Computed values

[rev-vdW-DF2//r2SCAN+rVV10] (101)-oriented α-cristobalite SiO₂ with 4.9 single surface silanol groups per square nanometer, etch step (*O)2(*S)SiF + HF(g) + HF(g) → (*O)2SiF2 + *SH + HF(g) (HF breaking the Si-S back bond, with a second HF as the proton's relay; S in place of one of the site's O neighbours), 1.63 nm² supercell (remark: not checked against measurements): coadsorption energy E_coads of both reactant molecules (negative = bound) = -1.05 eV, ΔE (separated reactants → separated products) = 0.02 eV, ΔE (separated reactants → adsorbed products) = -0.21 eV, desorption energy of the gas-phase product = 0.24 eV
[rev-vdW-DF2//r2SCAN+rVV10] Si(100)-(2×1), with one H on each dimer atom, etch step (*O)(*Si)(*SiH)SiF + HF(g) + H2O(g) → (*O)(*SiH)SiF2 + *SiH + H2O(g) (HF breaking the Si-Si back bond, with H2O as the proton's relay; O inserted in one of its back bonds), 1.18 nm² cell (remark: not checked against measurements): coadsorption energy E_coads of both reactant molecules (negative = bound) = -0.84 eV, ΔE (separated reactants → separated products) = -1.35 eV, ΔE (separated reactants → adsorbed products) = -1.66 eV, desorption energy of the gas-phase product = 0.31 eV
[HSE06-D3(BJ)//r2SCAN+rVV10] β-Si3N4(0001) with 6.0 NH2 and 6.0 NH per nm², etch step (*N)2(*NH)SnF + HF(g) + H2O(g) → (*N)2SnF2···*NH2 + H2O(g) (HF adding across the Sn-N back bond (to *NH), with H2O as the proton's relay; Sn in place of the reacting Si atom), 1.50 nm² cell (remark: not checked against measurements): coadsorption energy E_coads of both reactant molecules (negative = bound) = -1.28 eV, ΔE (separated reactants → separated products) = -1.06 eV, ΔE (separated reactants → adsorbed products) = -1.53 eV, desorption energy of the gas-phase product = 0.46 eV